Simulation summary

SnSiO4 (Cmmm) (at 5 GPa) was studied in DFT (r2SCAN), where its lattice constant a equals 6.217 Å, its unit-cell parameter b equals 6.378 Å, its cell parameter along the c axis equals 2.936 Å, its volumetric mass density equals 6.014 g cm⁻³, its nearest-neighbor distance averaged over all atoms equals 1.823 Å and its minimum first-shell distance around O equals 1.740 Å.
ordered InP0.25As0.25Sb0.5 (P3m1, no. 156) was studied in DFT (r2SCAN), where its lattice constant a equals 4.432 Å, its cell parameter along the c axis equals 14.61 Å, its volumetric mass density equals 5.402 g cm⁻³ and its nearest-neighbor distance averaged over all atoms equals 2.684 Å.
K3NbSeTe3 (R3m, no. 160) was studied in DFT (r2SCAN), where its lattice constant a equals 12.21 Å, its cell parameter along the c axis equals 7.078 Å, its volumetric mass density equals 3.666 g cm⁻³ and its nearest-neighbor distance averaged over all atoms equals 2.809 Å.
Ti3In3Al2 (P-62m) was studied in DFT (r2SCAN), where its lattice constant a equals 7.424 Å, its cell parameter along the c axis equals 3.096 Å, its volumetric mass density equals 6.091 g cm⁻³ and its nearest-neighbor distance averaged over all atoms equals 2.792 Å.
Within DFT (r2SCAN), SrSnO3 (Cmcm) (-0.8% uniaxial strain along [100]) is found to have a lattice constant a of 3.162 Å, a unit-cell parameter b of 10.80 Å, a cell parameter along the c axis of 7.711 Å, a volumetric mass density of 6.415 g cm⁻³, a nearest-neighbor distance averaged over all atoms of 2.166 Å and a minimum first-shell distance around Sr of 2.487 Å. Experiment gives unstrained SrSnO3 (orthorhombic, Pnma) a density of 6.56 g/cm³ (powder, X-ray density).
Mg3BN3 (P4/mmm, no. 123) (uniaxial strain ∥ [001]: +1%) was studied in DFT (r2SCAN), where its lattice constant a equals 3.072 Å, its cell parameter along the c axis equals 7.925 Å, its volumetric mass density equals 2.792 g cm⁻³, its nearest-neighbor distance averaged over all atoms equals 1.757 Å, its minimum first-shell distance around B equals 1.342 Å and its longest B bond length in the first coordination shell equals 1.342 Å. Experiment gives Mg3BN3 (tetragonal, high-pressure phase) a density of 2.75 g/cm³.
ordered Cd0.4Hg0.4Zn0.2Te (R3m, no. 160) was studied in DFT (r2SCAN), where its lattice constant a equals 4.579 Å, its cell parameter along the c axis equals 56.16 Å, its volumetric mass density equals 6.495 g cm⁻³ and its nearest-neighbor distance averaged over all atoms equals 2.782 Å.
Within DFT (r2SCAN), AcScF6 (R-3m, no. 166) (at p = 8 GPa) is found to have a lattice constant a of 7.061 Å, a cell parameter along the c axis of 7.117 Å, a volumetric mass density of 6.257 g cm⁻³, a nearest-neighbor distance averaged over all atoms of 2.050 Å and an avg. NN distance at the Sc site (6 neighbors) of 1.976 Å.
KTlPb2Cl6 (R3, no. 146) was studied in hybrid DFT (HSE06), where its lattice constant a equals 7.780 Å, its cell parameter along the c axis equals 19.59 Å, its volumetric mass density equals 4.222 g cm⁻³ and its nearest-neighbor distance averaged over all atoms equals 2.939 Å.
Within DFT (r2SCAN), ZnTe (F-43m) (-1.6% uniaxial strain along [111]) is found to have a lattice constant a of 6.097 Å, a volumetric mass density of 5.658 g cm⁻³, a nearest-neighbor distance averaged over all atoms of 2.629 Å, a minimum first-shell distance around Te of 2.629 Å, a longest Te bond length in the first coordination shell of 2.644 Å and an average Poisson strain of 0.371 %. Experimentally, unstrained ZnTe (cubic, F-43m) has a density of 5.636 g/cm³ (single crystal, 298 K). Experimentally, unstrained ZnTe (zincblende, F-43m) has a = 6.102 Å.
ordered AlP0.75As0.25 (R3m, no. 160) (at p = 2 GPa) was studied in DFT (r2SCAN), where its lattice constant a equals 3.876 Å, its cell parameter along the c axis equals 37.99 Å, its volumetric mass density equals 2.779 g cm⁻³, its nearest-neighbor distance averaged over all atoms equals 2.361 Å, its minimum first-shell distance around As equals 2.401 Å and its longest As bond length in the first coordination shell equals 2.433 Å.
Within DFT (r2SCAN), KBeSb (P63/mmc) is found to have a lattice constant a of 4.222 Å, a cell parameter along the c axis of 10.81 Å, a volumetric mass density of 3.382 g cm⁻³ and a nearest-neighbor distance averaged over all atoms of 2.838 Å.
Within DFT (r2SCAN), KNbS2 (P-6m2) is found to have a lattice constant a of 3.459 Å, a cell parameter along the c axis of 7.772 Å, a volumetric mass density of 4.044 g cm⁻³ and a nearest-neighbor distance averaged over all atoms of 2.660 Å.
Mo4Ag (I4/m, no. 87) was studied in DFT (r2SCAN), where its lattice constant a equals 7.070 Å, its cell parameter along the c axis equals 3.196 Å, its volumetric mass density equals 10.22 g cm⁻³ and its nearest-neighbor distance averaged over all atoms equals 2.705 Å.
Within r2SCAN+D3(BJ), AgHSe (Aem2) (+1% biaxial strain in the (100) plane) is found to have a lattice constant a of 6.707 Å, a unit-cell parameter b of 6.010 Å, a cell parameter along the c axis of 6.018 Å, a volumetric mass density of 5.143 g cm⁻³, a nearest-neighbor distance averaged over all atoms of 1.817 Å and a minimum first-shell distance around H of 1.471 Å.
Mg2YSi2 (P4/mmm, no. 123) was studied in DFT (r2SCAN), where its lattice constant a equals 4.172 Å, its cell parameter along the c axis equals 5.785 Å, its volumetric mass density equals 3.193 g cm⁻³, its nearest-neighbor distance averaged over all atoms equals 2.635 Å, its minimum first-shell distance around Y equals 3.163 Å and its longest Y bond length in the first coordination shell equals 3.163 Å.
MoN2 (P6_3/mmc, no. 194) (at p = 10 GPa) was studied in DFT (r2SCAN), where its lattice constant a equals 2.882 Å, its cell parameter along the c axis equals 7.688 Å, its volumetric mass density equals 7.446 g cm⁻³, its nearest-neighbor distance averaged over all atoms equals 1.605 Å, its minimum first-shell distance around Mo equals 2.073 Å and its longest Mo bond length in the first coordination shell equals 2.073 Å.
In6AlAs6Sb (R3m, no. 160) (at p = 4 GPa) was studied in DFT (r2SCAN), where its lattice constant a equals 4.230 Å, its cell parameter along the c axis equals 72.81 Å, its volumetric mass density equals 5.682 g cm⁻³, its nearest-neighbor distance averaged over all atoms equals 2.569 Å, its minimum first-shell distance around As equals 2.411 Å and its longest As bond length in the first coordination shell equals 2.595 Å.
Within DFT (r2SCAN), ZnV2O6 (Amm2) (+2% biaxial strain in the (001) plane) is found to have a lattice constant a of 5.247 Å, a unit-cell parameter b of 5.487 Å, a cell parameter along the c axis of 9.451 Å, a volumetric mass density of 3.213 g cm⁻³, a nearest-neighbor distance averaged over all atoms of 1.749 Å and a minimum first-shell distance around V of 1.567 Å. As measured, unstrained ZnV2O6 (C2) has a density of 4.38 g/cm³ (single crystal, X-ray density).
Within DFT (r2SCAN), ScAu2Zn (Fm-3m) is found to have a lattice constant a of 6.526 Å, a volumetric mass density of 12.05 g cm⁻³ and a nearest-neighbor distance averaged over all atoms of 2.826 Å.
NbZn2Al (P4/mmm) was studied in DFT (r2SCAN), where its lattice constant a equals 3.889 Å, its cell parameter along the c axis equals 3.972 Å, its volumetric mass density equals 6.926 g cm⁻³ and its nearest-neighbor distance averaged over all atoms equals 2.750 Å.
Cs2NaRhCl6 (Fm-3m, no. 225) was studied in DFT (r2SCAN), where its lattice constant a equals 10.29 Å, its volumetric mass density equals 3.690 g cm⁻³ and its nearest-neighbor distance averaged over all atoms equals 2.662 Å.
Sc2MnAgC (P4/mmm) was studied in DFT (r2SCAN), where its lattice constant a equals 4.570 Å, its cell parameter along the c axis equals 3.896 Å, its volumetric mass density equals 5.402 g cm⁻³, its nearest-neighbor distance averaged over all atoms equals 2.294 Å, its minimum first-shell distance around Mn equals 1.948 Å and its longest Mn bond length in the first coordination shell equals 1.948 Å.
Be2ZnSe3 (Cc, no. 9) (+3.6% equibiaxial strain in (001)) was studied in DFT (r2SCAN), where its lattice constant a equals 6.751 Å, its unit-cell parameter b equals 11.73 Å, its cell parameter along the c axis equals 6.439 Å, its volumetric mass density equals 4.443 g cm⁻³, its nearest-neighbor distance averaged over all atoms equals 2.286 Å and its minimum first-shell distance around Be equals 2.248 Å.
Within DFT (r2SCAN), ordered Rb0.5Li0.5Br (Immm, no. 71) (at p = 1.5 GPa) is found to have a lattice constant a of 4.194 Å, a unit-cell parameter b of 7.300 Å, a cell parameter along the c axis of 15.30 Å, a volumetric mass density of 3.576 g cm⁻³, a nearest-neighbor distance averaged over all atoms of 2.696 Å and a minimum first-shell distance around Br of 2.454 Å.
Within DFT (r2SCAN), CaPt3B (P-6m2, no. 187) is found to have a lattice constant a of 5.455 Å, a cell parameter along the c axis of 3.004 Å, a volumetric mass density of 13.64 g cm⁻³ and a nearest-neighbor distance averaged over all atoms of 2.357 Å.
Within DFT (PBEsol), Fe4Al3Ge (P4/mmm, no. 123) is found to have a lattice constant a of 2.846 Å, a cell parameter along the c axis of 11.32 Å, a volumetric mass density of 6.825 g cm⁻³ and a nearest-neighbor distance averaged over all atoms of 2.446 Å.
Within DFT (r2SCAN), CaAg4P2 (Cmmm, no. 65) is found to have a lattice constant a of 4.137 Å, a unit-cell parameter b of 15.08 Å, a cell parameter along the c axis of 4.122 Å, a volumetric mass density of 6.887 g cm⁻³, a nearest-neighbor distance averaged over all atoms of 2.581 Å and a minimum first-shell distance around Ag of 2.615 Å.
Within DFT (r2SCAN), Tl2ZrCl4IBr (Cm, no. 8) (+1.5% equibiaxial strain in (001)) is found to have a lattice constant a of 13.37 Å, a unit-cell parameter b of 7.290 Å, a cell parameter along the c axis of 7.283 Å, a volumetric mass density of 4.795 g cm⁻³, a nearest-neighbor distance averaged over all atoms of 2.733 Å and a minimum first-shell distance around Cl of 2.465 Å.
Ag2CuAsS4 (I-4, no. 82) was studied in DFT (r2SCAN), where its lattice constant a equals 5.696 Å, its cell parameter along the c axis equals 10.34 Å, its volumetric mass density equals 4.774 g cm⁻³ and its nearest-neighbor distance averaged over all atoms equals 2.312 Å.
Sr2Ru4Ge2AsP (Amm2) (-2% biaxial strain in the (100) plane) was studied in DFT (r2SCAN), where its lattice constant a equals 6.011 Å, its unit-cell parameter b equals 5.839 Å, its cell parameter along the c axis equals 10.41 Å, its volumetric mass density equals 7.548 g cm⁻³, its nearest-neighbor distance averaged over all atoms equals 2.522 Å and its minimum first-shell distance around Ge equals 2.421 Å.
Within DFT (r2SCAN), AgInAt4 (I-4) is found to have a lattice constant a of 6.674 Å, a cell parameter along the c axis of 12.45 Å, a volumetric mass density of 6.366 g cm⁻³, a nearest-neighbor distance averaged over all atoms of 2.863 Å, a minimum first-shell distance around In of 2.850 Å and a longest In bond length in the first coordination shell of 2.850 Å.